DFT-r2SCAN gives monoclinic Mo2Ta4ZrHfC6 (Pm, monoclinic) ((010) in-plane biaxial strain of -1.5%) a longest distance from Ta to its first shell of neighbours of 2.202 Å and a strain normal to the (010) plane of 1.051 %. DFT-r2SCAN predicts that orthorhombic Al3TaTi2 (Cmmm, orthorhombic) (uniaxial [100] strain of -2.4%) has a longest distance from Ta to its first shell of neighbours of 2.880 Å and a mean transverse strain of 0.915 %. DFT-r2SCAN predicts that orthorhombic ordered Ta0.5Nb0.5O2 (Pmn21, orthorhombic) (at 5 gigapascals) has a longest distance from Ta to its first shell of neighbours of 2.046 Å and a change in volume of -1.929 %. DFT-r2SCAN gives orthorhombic V2TaSi6 (C222, orthorhombic) (at 2.5 gigapascals) a longest distance from Ta to its first shell of neighbours of 2.692 Å and a change in volume of -1.290 %.